Computed values

compound, space group, case, theory, remark, result, experiment
Nb2V2C3, C2/m, bromine interstitial defect (Br_i), r2SCAN, -, Br binding energy (one added atom) -4.50 eV; ΔV_rel(Br_i) 21.2 Å³; Δμ_tot of the cell upon incorporation of a single Br atom 0.00 μB, -
Y2WO6, P2/c, -, r2SCAN, -, theoretical density 6.79 g/cm3; formation energy ΔEcp relative to the most competing phases -50 meV per atom; cohesion energy 7.02 eV atom⁻¹, Y2WO6 (P21/m): density = 6630 kg/m³
LuSc(BO3)2, R-3, -, HSE06, -, magnetic moment 0.00 μ_B/atom, -
VFe4Co, P4/mmm, (110) surface, r2SCAN, -, work function 4.83 eV, -
Ti4Sb3, I-43d, -, r2SCAN, -, theoretical density 6.73 g/cm3; formation energy ΔEcp relative to the most competing phases 30 meV per atom; cohesion energy 4.30 eV atom⁻¹; density of states at the Fermi level 0.88 per eV per atom, -
Sc5MgAu6, Immm, -, r2SCAN+rVV10, -, rigidity modulus 41 GPa; Young's modulus (Y) 109 GPa, -
platinous sulfide (PtS), P42/m, (111) surface plane, r2SCAN+rVV10, -, E_surf 1.47 J/m^2, -
YNi2Ge3, I4/mmm, -, r2SCAN, -, theoretical density 7.18 g/cm3; formation energy ΔEcp relative to the most competing phases 12 meV per atom; cohesion energy 4.76 eV atom⁻¹; density of states at the Fermi level 0.48 per eV per atom, -
hexagonal zinc telluride, P63mc, -, HSE06, -, formation energy -0.61 eV atom⁻¹, "ZnTe (zincblende, F-43m): formation enthalpy = -119.2 kJ/mol (298 K)"
BaCaBi3, Pnna, (010) surface plane, r2SCAN+rVV10, perhaps lowered by a distortion, E_surf 0.56 J/m^2, -
AgZn7Hf8F48, P-1, -, PBE0, the magnetic order is undecided, magnetic moment 0.02 μ_B/atom, -
Lu7Nb8WC16, P-1, -, r2SCAN, -, volume 12.2 Å³ per atom, -
SmGaTe2, R-3m, -, r2SCAN+rVV10, -, rigidity modulus 25 GPa; Young's modulus (Y) 61 GPa, -
Sc7CrV8O32, C2, -, r2SCAN, -, volume 10.4 Å³ per atom, -
Hg4TeS3, Pmn21, -, r2SCAN, -, magnetic moment 0.00 μ_B/atom, -
Hf2CuSi4, Cmcm, (101) surface plane, PBEsol, -, work function 4.29 eV, -
RbSnTe3, P-1, (110) surface plane, r2SCAN+rVV10, -, E_surf 0.19 J/m^2, -
Ti5NbC3, C2/m, -, r2SCAN, with most of the surface rearranged, crystal elongation from the Wulff construction 1.16; particle flatness (Wulff model) 1; surface area fraction of the dominant form on the equilibrium crystal shape 25 %; area-weighted mean surface energy from the Wulff construction 2.588 J/m^2; 5 nm particle formation energy -0.437 eV atom⁻¹; sphericity of the equilibrium crystal shape 0.94, -
YHf2N3, P-3m1, (10-12) surface, PBEsol, -, work function 2.04 eV, -
CdSe2O5, C2/c, -, r2SCAN+rVV10, -, theoretical density 4.96 g/cm3; formation energy ΔEcp relative to the most competing phases -1 meV per atom; cohesion energy 3.61 eV atom⁻¹, -
NbMo4Si3, I4/mcm, (321) surface plane, r2SCAN, -, E_surf 2.46 J/m^2, -
ZrCo3Ga2, P-3m1, -, r2SCAN, -, bulk modulus K 156 GPa, -
Ag2CdSnSeS3, Pc, -, r2SCAN+rVV10, -, magnetic moment 0.00 μ_B/atom, -
BaCa23Ti4O32, Cmmm, -, r2SCANh, -, magnetic moment 0.00 μ_B/atom, -